Calculated properties

[r²SCAN] monoclinic Ta3MoAs3P(0 1 0) slab (Cm, No. 8), film thickness 6.7 Å: surface energy = 2.35 J/m2
[GGA-PBEsol] cubic Ti3Te(1 1 1) slab (Pm-3m, No. 221), film thickness 11.8 Å: surface energy = 1.33 J/m2
[SevenNet-l3i5 (machine-learned potential)] hexagonal magnesium diboride(10-11) slab, film thickness 6.3 Å: surface energy = 1.64 J/m2
[HSE06] tetragonal BaMg2AuAg(1 0 0) slab (I4mm, No. 107), film thickness 4.5 Å (remark: doubtful: it includes the strain energy of another functional's geometry): surface energy = 0.65 J/m2
[PET-MAD-S 1.6 (machine-learned potential)] orthorhombic SrMgGe(0 0 1) slab (Pnma, No. 62), film thickness 4.2 Å: surface energy = 0.64 J/m2
[HSE06] B2 uranium antimonide(1 1 0) slab, film thickness 10.4 Å (remark: doubtful: it includes the strain energy of another functional's geometry): surface energy = 0.37 J/m2
[GGA-PBEsol] NiCu2Sn4 (C2/m), (010) surface, 8.2 Å film: surface energy = 0.94 J/m2
[LDA (VWN)] Pt2CuZn (I4/mmm), (100) surface, 9.9 Å film (remark: doubtful: it includes the strain energy of another functional's geometry): surface energy = 2.16 J/m2
[HSE06] trigonal Zr2TaC2N(11-20) slab (P3m1, No. 156), film thickness 6.5 Å (remark: doubtful: it includes the strain energy of another functional's geometry): surface energy = 3.17 J/m2
[r²SCAN] monoclinic Fr2Zn2Te3(0 1 0) slab (C2/m, No. 12), film thickness 4.5 Å (remark: doubtful: the cells may differ in a second way, such as a distortion that only some of them made, so their differences needn't come from the stated change): surface energy = 0.15 J/m2
[HSE06] tetragonal Zr2TiGa2(1 0 0) slab (P4/mbm, No. 127), film thickness 7.0 Å (remark: doubtful: it includes the strain energy of another functional's geometry): surface energy = 2.18 J/m2
[GGA-PBEsol] orthorhombic Sr4Ag(0 1 0) slab (Fdd2, No. 43), film thickness 7.5 Å: surface energy = 0.49 J/m2
[PET-OMat-S (machine-learned potential)] monoclinic CdSnZn2Te4(1 0 0) slab (C2/m, No. 12), film thickness 6.8 Å: surface energy = 0.16 J/m2
[GGA-PBEsol] cubic PdNi4S8(0 0 1) slab (F-43m, No. 216), film thickness 4.7 Å: surface energy = 0.35 J/m2
[PET-MAD-S 1.6 (machine-learned potential)] monoclinic La2NSeF(1 1 0) slab (C2/m, No. 12), film thickness 15.1 Å: surface energy = 0.93 J/m2
[GGA-PBEsol] rhombohedral Cr2RhN(11-20) slab (R3m, No. 160), film thickness 6.7 Å (remark: doubtful): surface energy = 2.86 J/m2
[HSE06] tetragonal CrAu8(1 0 0) slab (I4/mmm, No. 139), film thickness 8.6 Å (remark: doubtful: it includes the strain energy of another functional's geometry): surface energy = 1.04 J/m2
[SevenNet-l3i5 (machine-learned potential)] monoclinic BiSO3F(0 1 0) slab (P21/m, No. 11), film thickness 14.2 Å: surface energy = 0.25 J/m2
[SevenNet-l3i5 (machine-learned potential)] FePdAl2 (P4/mmm), (110) surface, 4.1 Å film: surface energy = 1.72 J/m2
[r²SCAN] orthorhombic GaAl2P3(1 1 0) slab (C2221, No. 20), film thickness 10.4 Å: surface energy = 1.68 J/m2
[GGA-PBEsol] tetragonal Mg4LaIr2(1 0 0) slab (P42/mnm, No. 136), film thickness 4.2 Å: surface energy = 1.24 J/m2
[LDA] Rb2TeBr6 (I4/m), (101) surface, 18.6 Å film (remark: doubtful: it includes the strain energy of another functional's geometry): surface energy = 0.08 J/m2
[HSE06] Ni2CuAl4 (R-3m), (11-20) surface, 4.1 Å film (remark: doubtful: it includes the strain energy of another functional's geometry): surface energy = 1.53 J/m2
[HSE06] Mg4Pt3 (R-3m), (0001) surface, 14.1 Å film (remark: doubtful: it includes the strain energy of another functional's geometry): surface energy = 0.93 J/m2
[LDA] monoclinic Zr2Nb2C3(0 0 1) slab (C2/m, No. 12), film thickness 5.3 Å (remark: doubtful: it includes the strain energy of another functional's geometry): surface energy = 2.73 J/m2
[HSE06] orthorhombic Sr2Rh3Sb4(0 0 1) slab (Fmmm, No. 69), film thickness 13.3 Å (remark: doubtful: it includes the strain energy of another functional's geometry): surface energy = 0.21 J/m2
[HSE06] orthorhombic AgIn5(0 1 0) slab (Cmmm, No. 65), film thickness 6.5 Å (remark: doubtful: it includes the strain energy of another functional's geometry): surface energy = 0.40 J/m2
[r²SCAN] ZnIr2Sn2 (P-3m1), (10-11) surface, 12.4 Å film: surface energy = 1.13 J/m2
[GGA-PBEsol] rhombohedral HfZr2NbN4(11-20) slab (R-3m, No. 166), film thickness 6.4 Å: surface energy = 2.83 J/m2
[r²SCAN] monoclinic Ta2WGe3Si3(0 0 1) slab (C2, No. 5), film thickness 13.2 Å: surface energy = 1.95 J/m2
[r²SCAN] orthorhombic TiNbRu3Al(0 1 0) slab (Amm2, No. 38), film thickness 6.4 Å: surface energy = 2.68 J/m2
[GGA-PBEsol] tetragonal UBiTe(1 0 0) slab (P4/nmm, No. 129), film thickness 6.5 Å: surface energy = 0.86 J/m2